hydroxylated monoclinic ZrO$_2$ (001) facet with 7.5 μ-OH groups per nm², C atom (in C4H13HfN2O; bonded to 3 H and N; one of 4 alike) of the adsorbed product of the step O-Hf(NMe2)3* + H2O → O-Hf(NMe2)2(OH)* + HNMe2 (earlier: Hf(NMe2)4 binds at O-H and loses NMe2 as HNMe2), at a coverage of 0.93/nm² | r2SCAN ΔSCF on r2SCAN+rVV10 geometries (remark: not checked against measurements; the product may have lower forms) | core-level C 1s binding-energy shift relative to C bonded to 3 H and N in gaseous Hf(NMe2)4, a mean over 8 such atoms: -0.46 eV | initial-state C 1s binding energy shift vs. C bonded to 3 H and N in gas-phase Hf(NMe2)4, mean of 8 such atoms: 0.39 eV | final-state effect on the carbon 1s binding-energy shift relative to carbon bonded to 3 H and N in gas-phase Hf(NMe2)4, averaged over 8 such sites: -0.85 eV
surface-hydroxylated anatase TiO$_2$(001) (4.7 OH_t/nm²), C atom (bonded to 2 H and 2 C) of intact adsorbed Si(nPr)(OMe)3, at a coverage of 0.78/nm² | PBEsol ΔSCF on r2SCAN+rVV10 geometries (remark: not checked against measurements; the real surface's full reconstruction is left out) | core-level C 1s binding-energy shift (relative to C bonded to 2 H and 2 C in gaseous Si(nPr)(OMe)3): -0.63 eV
F-terminated m-HfO$_2$($\bar{1}$11) (18.3 F nm⁻²), C atom (bonded to 2 F and C; one of 2 alike) of intact adsorbed hexafluorobutadiene, at a coverage of 0.76/nm² | PBEsol ΔSCF on r2SCAN+rVV10 geometries (remark: not checked against measurements; the surface is metastable, as it has a lower form) | C 1s CLS vs. the C site with 2 F and one C as bonded neighbors in gas-phase C$_4$F$_6$: -0.51 eV
bare zinc-blende ZnS(110), C atom (bonded to H and 2 C) of intact adsorbed acetylacetone (enol), at a coverage of 0.82/nm² | HSE06 ΔSCF on r2SCAN+rVV10 geometries (remark: not checked against measurements; less sure, as electrons probably drifted into a level that the hole pulls down) | C 1s binding energy shift relative to C bonded to H and 2 C in gas-phase acetylacetone: 0.50 eV